First-principles data

[HSE06+D3(BJ)] monoclinic PtSnS2Te2 (Pm, No. 6): calculated largest energy gap near the Fermi level = 0.493 eV, calculated energy gap between occupied and unoccupied states = 0.493 eV
[GGA-PBEsol] orthorhombic Sn2Ba2S3O3 (Fmmm, No. 69): heat of formation = -1.54 eV per atom